Computed values

Compound & Symmetry & Case & Method & Remark & Result & measured \\
\hline
Ag2Br4InNa & #10 & - & SevenNet-l3i5 (machine-learned potential) & doubtful: it relaxed to a cell whose proportions differ from the given one's by over 8%; without LO-TO splitting & highest phonon wavenumber at q = 0 (without LO–TO splitting) 148 1/cm & - \\
Cd3MgSSeTe2 & #6 & - & PBEsol & doubtful & average high-frequency dielectric constant 7.344; mean long-wavelength refractive index 2.710 & - \\
CaLiP & #187 & - & r2SCAN & - & electron band mass 0.66 mₑ & - \\
Ba3SrTaNbO9 & P3m1 & - & SevenNet-0 (machine-learned potential) & doubtful: the cell and its end members may not have kept one structure & mixing enthalpy with respect to P-3m1 Ba3SrTa2O9 and P-3m1 Ba3SrNb2O9 -0.027 meV atom⁻¹ & - \\
AlInMgS4 & #82 & - & r²SCAN+D4 & - & electron band mass 0.32 mₑ & - \\
Cd2MgS4Zn & #6 & - & PBEsol & - & lowest q = 0 optical phonon frequency ν_opt (minus sign if imaginary) 42.05 1/cm; average high-frequency dielectric constant 5.566; mean long-wavelength refractive index 2.359 & - \\
GePb3S3Se & #47 & lattice fixed to that of SnPb3S3Se & HSE06 & - & computed direct band gap 0.556 eV & - \\
barium aluminum tantalate & #225 & - & HSE06+BSE & - & lowest direct exciton binding energy 0.766 eV; refractive index n at 589 nm with electron-hole interaction 2.201 & - \\
AgF6Te & #225 & +0.8% (111) biaxial strain & r2SCAN & - & lowest q = 0 optical phonon frequency ν_opt (minus sign if imaginary) 29.06 1/cm & - \\
Cu2HfS2Te2Zn & #42 & at 4 gigapascals & HSE06 & - & computed direct band gap 1.456 eV & - \\
hexagonal MnCoGe & P63/mmc & +3% uniaxial strain along [11-20], other dimensions held & PBEsol & - & lowest q = 0 optical phonon frequency ν_opt (minus sign if imaginary) 101.4 1/cm & - \\
2H-carborundum & - & under +4.5% shear between [1-100] and [0001] & HSE06 & - & computed VBM–CBM gap 3.12 eV & unstrained SiC (2H, P63mc): band gap 3.33 eV (indirect, exciton gap) \\